formula	space group	system	theory	remark	result
Al adatom on Al-terminated A15 Mo3Al(110)	-	most stable bulk-truncated termination	DFT (PBEsol)	not checked against measurements; this ideal face wouldn't be stable in equilibrium	effective formation energy E_f,eff at T = 300 °C, referenced to the stoichiometric bulk 0.01 eV
CaAl2	Fd-3m	complex of one Ca atom on an Al site and one Al vacancy	DFT (r2SCAN)	this method missed its lab check on diffusion in compounds	E_f,eff (300 °C, stoichiometric composition) 3.04 eV
Si adatom on the mixed Rh/Si-terminated RhSi(101) surface (MnP structure)	-	lowest-energy displacement pattern found for the top atoms in the termination's own unit cell	DFT (PBEsol)	not checked against measurements	effective formation energy E_f,eff at T = 300 °C, referenced to the stoichiometric bulk 1.01 eV
Si vacancy on the Si/Zr-terminated (101) surface of CuAl2-type Zr2Si	-	most stable bulk-truncated termination	RPBE	not checked against measurements; uses lower magnetic states in which it wasn't relaxed; this ideal face wouldn't be stable in equilibrium	effective formation energy E_f,eff at T = 300 °C, referenced to the stoichiometric bulk 1.26 eV
adsorbed atomic Hf on Al-terminated Al3Hf(112) (D0_22 structure)	-	lowest-energy displacement pattern found for the top atoms in the termination's own unit cell	RPBE	not checked against measurements; its lowest form is Hf on Al's site plus Al adatom; uses lower magnetic states in which it wasn't relaxed	effective formation energy E_f,eff at T = 300 °C, referenced to the stoichiometric bulk 1.45 eV
Cu adatom on CuAl(110) (C2/m, Al termination)	-	ideally cut from the bulk at the most stable terminating plane, unit-cell β of 125°	RPBE	not checked against measurements; its lowest form is Cu on Al's site plus Al adatom; this ideal face wouldn't be stable in equilibrium	effective formation energy E_f,eff at T = 300 °C, referenced to the stoichiometric bulk 0.24 eV
single V atom adsorbed on the (0001) surface (Si/V termination) of C40-structured VSi2	-	ideal truncation of the bulk crystal	RPBE	not checked against measurements; its lowest form is V on Si's site plus Si adatom; uses lower magnetic states in which it wasn't relaxed; this ideal face wouldn't be stable in equilibrium	effective formation energy E_f,eff at T = 300 °C, referenced to the stoichiometric bulk 0.87 eV
single Al vacancy on Al2Sc(100) (C15 phase, Sc termination)	-	most stable bulk-truncated termination	RPBE	not checked against measurements; its lowest form is Sc vacancy plus Sc on Al's site; may include the magnetism of the slab's underside; uses lower magnetic states in which it wasn't relaxed; this ideal face wouldn't be stable in equilibrium	effective formation energy E_f,eff at T = 300 °C, referenced to the stoichiometric bulk 0.40 eV
Si adatom on TiSi2(010) (C49 phase, Si-terminated)	-	most stable bulk-truncated termination	RPBE	not checked against measurements; this ideal face wouldn't be stable in equilibrium	effective formation energy E_f,eff at T = 300 °C, referenced to the stoichiometric bulk -0.74 eV
tantalum disilicide	P6_222	V_{Si}	DFT (r2SCAN)	this method missed its lab check on diffusion in compounds	E_f,eff (300 °C, stoichiometric composition) 2.00 eV
nickel monosilicide	Pnma	nickel–silicon divacancy	DFT (r2SCAN)	this method missed its lab check on diffusion in compounds	E_f,eff (300 °C, stoichiometric composition) 2.38 eV
RhAl	Pm-3m	Rh vacancy	DFT (PBEsol)	the same calculation in r2SCAN missed its lab check on diffusion in compounds	E_f,eff (300 °C, stoichiometric composition) 0.93 eV
aluminum adatom on the aluminum-terminated (101) face of D0_22-type Al3V	-	most stable bulk-truncated termination	DFT (r2SCAN)	not checked against measurements; uses lower magnetic states in which it wasn't relaxed; this ideal face wouldn't be stable in equilibrium	effective formation energy E_f,eff at T = 300 °C, referenced to the stoichiometric bulk -0.47 eV
the Al vacancy on Al-terminated I4/mmm Al4Ca(112)	-	ideal cut, lowest-energy termination	RPBE	not checked against measurements	effective formation energy E_f,eff at T = 300 °C, referenced to the stoichiometric bulk 0.79 eV
Al vacancy on Al-terminated L12 Al3Lu(110)	-	most stable bulk-truncated termination	DFT (r2SCAN)	not checked against measurements; this ideal face wouldn't be stable in equilibrium	effective formation energy E_f,eff at T = 300 °C, referenced to the stoichiometric bulk 0.32 eV
CoSi	P213	Co-Si divacancy	RPBE	the same calculation in r2SCAN missed its lab check on diffusion in compounds	E_f,eff (300 °C, stoichiometric composition) 2.45 eV
the Al vacancy on Al-terminated CsCl-type RuAl(100)	-	ideal cut, lowest-energy termination	DFT (r2SCAN)	not checked against measurements; uses lower magnetic states in which it wasn't relaxed	effective formation energy E_f,eff at T = 300 °C, referenced to the stoichiometric bulk 1.43 eV
Si vacancy on the Si/Ti-terminated (010) surface of FeB-type TiSi	-	ideal truncation of the bulk crystal	DFT (PBEsol)	not checked against measurements; this ideal face wouldn't be stable in equilibrium	effective formation energy E_f,eff at T = 300 °C, referenced to the stoichiometric bulk 1.37 eV
Si adatom on Mo/Si-terminated A15 Mo3Si(100)	-	most stable bulk-truncated termination	RPBE	not checked against measurements	effective formation energy E_f,eff at T = 300 °C, referenced to the stoichiometric bulk 0.66 eV
Al adatom on Al-terminated D513 Cu2Al3(0001)	-	lowest-energy displacement pattern found for the top atoms in the termination's own unit cell	RPBE	not checked against measurements; this form of the face wouldn't be stable in equilibrium	effective formation energy E_f,eff at T = 300 °C, referenced to the stoichiometric bulk -0.53 eV
Mo3Al8	C2/m	V_{Mo}, β = 101°	RPBE	the same calculation in r2SCAN missed its lab check on diffusion in compounds; uses lower magnetic states in which it wasn't relaxed	E_f,eff (300 °C, stoichiometric composition) 1.58 eV
the Al vacancy on Y-terminated C15 Al2Y(100)	-	ideal cut, lowest-energy termination	DFT (PBEsol)	not checked against measurements; its lowest form is Y vacancy plus Y on Al's site; this ideal face wouldn't be stable in equilibrium	effective formation energy E_f,eff at T = 300 °C, referenced to the stoichiometric bulk 0.41 eV
single Si vacancy at the Si-terminated (021) surface of C49 HfSi2	-	ideal truncation of the bulk crystal	RPBE	not checked against measurements; another, rearranged cut of this plane is lower; this ideal face wouldn't be stable in equilibrium	effective formation energy E_f,eff at T = 300 °C, referenced to the stoichiometric bulk 0.51 eV
single Si vacancy at the Si-terminated (10-11) surface of C40 NbSi2	-	ideal truncation of the bulk crystal	DFT (PBEsol)	not checked against measurements; its lowest form is 2 × Si vacancy plus Si adatom; may depend on the cell's size; may not be converged with the cell's size; uses lower magnetic states in which it wasn't relaxed; another, rearranged cut of this plane is lower; this ideal face wouldn't be stable in equilibrium	effective formation energy E_f,eff at T = 300 °C, referenced to the stoichiometric bulk -0.78 eV